{"compound": "Ru(0001), with a quarter layer of O in hcp hollows (2×2)", "system": "F atom (bonded to 3 Ru of the surface) of reacted CF (split into CO (with O from the slab, on Ru) and F (on Ru)), coverage 0.99 per nm²", "method": "RPBE ΔSCF on r2SCAN+rVV10 geometries", "remark": "not checked against measurements; other products may be lower", "core-level F 1s binding-energy shift (relative to F bonded to H in gaseous HF, after adding the adsorbate-free surface's work function) [eV]": -6.21}
{"compound": "bare, unpassivated amorphous InGaZnO₄", "system": "F atom (bonded to W, and to Ga of the surface) of intact adsorbed WF6, coverage 0.86 per nm²", "method": "PBEsol ΔSCF on r2SCAN+rVV10 geometries", "remark": "not checked against measurements; one small patch, and a learned potential made the glass; partly dissociated, with a bond stretched by over 18%; a bond of the surface opens", "core-level F 1s binding-energy shift (relative to F bonded to W in gaseous WF6) [eV]": -1.87}
{"compound": "pristine NiAl(110)", "system": "F atom (bonded to Ti, and to Al of the surface; one of 3 alike) of intact adsorbed TiF4, coverage 1.08 per nm²", "method": "r2SCAN ΔSCF on r2SCAN+rVV10 geometries", "remark": "not checked against measurements", "core-level F 1s binding-energy shift (relative to F bonded to Ti in gaseous TiF4, after adding the adsorbate-free surface's work function) [eV]": -2.82, "initial-state part of the F 1s shift (relative to F bonded to Ti in gaseous TiF4, after adding the adsorbate-free surface's work function) [eV]": -0.15, "final-state (screening) part of the F 1s shift (relative to F bonded to Ti in gaseous TiF4, after adding the adsorbate-free surface's work function) [eV]": -2.67}
{"compound": "hydroxyl-covered monoclinic HfO₂(1̄11) with OH densities of 2.3 nm⁻² (terminal) and 2.3 nm⁻² (bridging)", "system": "F atom (in F5W; bonded to W, and to Hf of the surface; F-W 2.11 Å, F-surface Hf 2.09 Å) of the adsorbed product of the step O-H* + WF6 → O-WF5* + HF, coverage 0.76 per nm²", "method": "r2SCAN ΔSCF on r2SCAN+rVV10 geometries", "remark": "not checked against measurements; the product may have lower forms", "core-level F 1s binding-energy shift (relative to F bonded to W in gaseous WF6) [eV]": -3.10, "initial-state part of the F 1s shift (relative to F bonded to W in gaseous WF6) [eV]": -1.83, "final-state (screening) part of the F 1s shift (relative to F bonded to W in gaseous WF6) [eV]": -1.27}
{"compound": "p(2×1)-O/Mo(110) (0.5 ML, threefold hollow)", "system": "F atom (bonded to 3 Mo of the surface; one of 2 alike) of reacted MoF6 (split into F4Mo (on Mo and O) and 2 × F (on Mo)), coverage 0.89 per nm²", "method": "PBEsol ΔSCF on r2SCAN+rVV10 geometries", "remark": "not checked against measurements; other products may be lower", "core-level F 1s binding-energy shift (relative to F bonded to Mo in gaseous MoF6, after adding the adsorbate-free surface's work function) [eV]": -3.27}
{"compound": "amorphous SiO₂ with 4.1 Si-CH₃ groups/nm²", "system": "F atom (in a molecule with no bond to the surface; bonded to C; one of 3 alike) of intact adsorbed CF3COOH, coverage 0.69 per nm²", "method": "HSE06 ΔSCF on r2SCAN+rVV10 geometries", "remark": "not checked against measurements; one small patch, and a learned potential made the glass", "core-level F 1s binding-energy shift (relative to F bonded to C in gaseous CF3COOH) [eV]": -1.18}
{"compound": "bare Si(100) p(2×2) surface with tilted dimers", "system": "F atom (in FS; bonded to S) of reacted SF4 (split into FS (on Si) and 3 × F (on Si)), coverage 0.85 per nm²", "method": "PBEsol ΔSCF on r2SCAN+rVV10 geometries", "remark": "not checked against measurements; other products may be lower; less sure, as electrons probably drifted into a level that the hole pulls down", "core-level F 1s binding-energy shift (relative to F bonded to S in gaseous SF4, the mean over its unlike such atoms) [eV]": -4.00}
{"compound": "Ir(111), with a quarter layer of O in fcc hollows (2×2)", "system": "F atom (bonded to Ir of the surface; F-surface Ir 2.00 Å; one of 2 alike) of reacted NF3 (split into NO (with O from the slab, with no bond to the surface) and 3 × F (on Ir)), coverage 0.98 per nm²", "method": "r2SCAN ΔSCF on r2SCAN+rVV10 geometries", "remark": "not checked against measurements; other products may be lower", "core-level F 1s binding-energy shift (relative to F bonded to N in gaseous NF3, after adding the adsorbate-free surface's work function) [eV]": -6.76, "initial-state part of the F 1s shift (relative to F bonded to N in gaseous NF3, after adding the adsorbate-free surface's work function) [eV]": -2.57, "final-state (screening) part of the F 1s shift (relative to F bonded to N in gaseous NF3, after adding the adsorbate-free surface's work function) [eV]": -4.19}
{"compound": "hydroxyl-covered (0001) face of alpha-Al₂O₃ bearing 15.3 bridged OH groups per square nanometre", "system": "F atom (bonded to 2 Al of the surface) of reacted SnF4 (split into F3HOSn (with OH from the slab, on O) and F (on Al)), coverage 0.73 per nm²", "method": "PBEsol ΔSCF on r2SCAN+rVV10 geometries", "remark": "not checked against measurements; other products may be lower", "core-level F 1s binding-energy shift (relative to F bonded to Sn in gaseous SnF4) [eV]": -3.48}
{"compound": "bare C54-TiSi2(001)", "system": "F atom (in C4F5; bonded to C; F-C 1.33 Å) of reacted octafluorocyclobutane (split into F (on Ti), C4F5 (on Ti) and 2 × F (on Si and Ti)), coverage 0.64 per nm²", "method": "PBEsol ΔSCF on r2SCAN+rVV10 geometries", "remark": "not checked against measurements; the thin slab distorts; the surface is metastable, as it has a lower form; other products may be lower", "core-level F 1s binding-energy shift (relative to F bonded to C in gaseous C4F8, after adding the adsorbate-free surface's work function) [eV]": -3.77}
{"compound": "pristine RuAl(110)", "system": "F atom (bonded to C; one of 2 alike) of intact adsorbed CF3, coverage 1.00 per nm²", "method": "RPBE ΔSCF on r2SCAN+rVV10 geometries", "remark": "not checked against measurements; at best metastable, as a reacted form is lower", "core-level F 1s binding-energy shift (relative to F bonded to H in gaseous HF, after adding the adsorbate-free surface's work function) [eV]": -3.70}
{"compound": "bare (110)-oriented tungsten surface", "system": "F atom (in C4F3; bonded to C; one of 3 alike) of reacted hexafluorobutadiene (split into 3 × F (on W) and C4F3 (on W)), coverage 0.88 per nm²", "method": "PBEsol ΔSCF on r2SCAN+rVV10 geometries", "remark": "not checked against measurements; other products may be lower", "core-level F 1s binding-energy shift (relative to F bonded to C in gaseous C4F6, 1.31 Å from its heavy neighbour, after adding the adsorbate-free surface's work function) [eV]": -4.22}